According to r2SCAN+U, Li3MnO2F2 (Cmmm) has a maximum spin moment within an atomic sphere of 3.30 Bohr magnetons. At the r2SCAN+rVV10 level, C₁₈H₂₂Br₄Hg₂S₂ (P-1) shows a 5d-projected electron count per Hg site in the occupied bands of 10, a centroid of the occupied Hg 5d PDOS (E_VBM = 0) of -5.60 eV, a 2p-projected electron count per C site in the occupied bands of 3.2, a 1s-projected electron count per H site in the occupied bands of 0.7, a centroid of the occupied H 1s PDOS (E_VBM = 0) of -5.20 eV and a 3p-projected electron count per S site in the occupied bands of 4.1.